Simulation summary

At the HSE06 level, Te-site S in Sr4BiTe3 in No. 221 (site fraction 1/12) shows a D(E) averaged from about 0.4 eV below to about 0.4 eV above E_F of 0.440 states/eV per atom. At the r2SCAN+D3(BJ) level, NbMo3S2Se6 in P-6m2 shows a D(E) averaged from about 0.4 eV below to about 0.4 eV above E_F of 0.190 states/eV per atom. According to PBEsol, Sr3Ag2 in No. 148 has a D(E) averaged from about 0.4 eV below to about 0.4 eV above E_F of 0.740 states/eV per atom. According to r2SCAN, neutral antisite Pt on the P sublattice (4-fold site) in Ca2ScPt7P3 in No. 119 (26-atom supercell) has a D(E) averaged from about 0.4 eV below to about 0.4 eV above E_F of 0.375 states/eV per atom. According to HSE06, a neutral Se vacancy defect (site 2 of 2) in La6PtSe3S2 in No. 2 (36-atom supercell) has a D(E) averaged from about 0.4 eV below to about 0.4 eV above E_F of 0.493 states/eV per atom. According to mBEEF, a neutral Ta vacancy defect in Ta3Mo5 in No. 229 (32-atom supercell) has a D(E) averaged from about 0.4 eV below to about 0.4 eV above E_F of 0.692 states/eV per atom. According to HSE06, a neutral F interstitial in SnZnGe2O6 in R3 (40-atom cell) has a D(E) averaged from about 0.4 eV below to about 0.4 eV above E_F of 0.036 states/eV per atom. According to r2SCAN+SOC, Ag substituting for Zn (site 1 of 5) in IrZn15 in P-6m2 (1 in 45) has a D(E) averaged from about 0.4 eV below to about 0.4 eV above E_F of 0.229 states/eV per atom. At the PBEsol level, In substituting for Ru in CaRuO3 in Cmcm (1 in 6) shows a D(E) averaged from about 0.4 eV below to about 0.4 eV above E_F of 0.677 states/eV per atom. At the PBEsol level, Nb3W3Mo2 in No. 166 shows a D(E) averaged from about 0.4 eV below to about 0.4 eV above E_F of 0.535 states/eV per atom. At the r2SCAN+rVV10 level, neutral antisite Mo on the Se sublattice in NbMoSeTe3 in No. 156 (24-atom supercell) (remark: doubtful) shows a D(E) averaged from about 0.4 eV below to about 0.4 eV above E_F of 0.221 states/eV per atom, a total magnetization of the cell of 0.000 μ_B and a max. atomic spin moment m_s of 0.000 μ_B. According to PBEsol, Cu-site Pt (next to 4 Ag, 4 Ni and 4 Sn) in Ni3Ag7Cu2Sn4 in No. 6 (site fraction 1/4) has a D(E) averaged from about 0.4 eV below to about 0.4 eV above E_F of 0.435 states/eV per atom. According to WC, MgLa2Zn3In4 in No. 115 has a D(E) averaged from about 0.4 eV below to about 0.4 eV above E_F of 0.358 states/eV per atom. According to PBEsol, Mg substituting for Zn in UNi4Zn in F-43m (1 in 4) has a D(E) averaged from about 0.4 eV below to about 0.4 eV above E_F of 1.438 states/eV per atom. According to GAM, C substituting for Si in NiSi in Pmmn (1 in 16) (remark: doubtful: it relaxed to a cell whose proportions differ from the given one's by over 8%) has a D(E) averaged from about 0.4 eV below to about 0.4 eV above E_F of 0.281 states/eV per atom. At the PBEsol level, CaCu3PdZn2 in No. 42 shows a D(E) averaged from about 0.4 eV below to about 0.4 eV above E_F of 0.343 states/eV per atom and a mixing enthalpy with respect to I4/mmm CaCu4Zn2 and I4/mmm CaPd4Zn2 of -29.41 meV per atom.